Calculated properties

Crystal	Space group	Theory	Remark	Result
chalcopyrite AlCuTe2(112) slab	-	DFT (r2SCAN)	may be polar	surface energy 0.52 J/m2
SrP	P-62m	DFT (r2SCAN)	-	shear modulus 29 GPa; Young's modulus 73 GPa
trigonal LuS3Sr2	#164	DFT (r2SCAN)	-	width of the clear window above the lowest plasmon 2.01 eV; width of the hyperbolic range of photon energy 0.39 eV; chroma C* 32; lightness L* 27; redness a* 30; yellowness b* -10
cubic ordered Hg0.25Cd0.75(110) slab	#221	DFT (r2SCAN)	-	work function 4.02 eV
orthorhombic GeLi3Rh3Sn2TiZr2	#44	DD-r²SCANH with spin-orbit coupling	-	computed band gap 1.73 eV
monoclinic Ba4Bi2O12TaY	#8	DFT (r2SCAN)	-	formation energy -2.73 eV/atom
cubic Ge4LaO12Sr3	#229	r²SCAN+rVV10	-	net magnetic moment 0.00 μB/atom
rhombohedral Bi3Sb6Sn	#166	r²SCAN+rVV10	-	net magnetic moment 0.00 μB/atom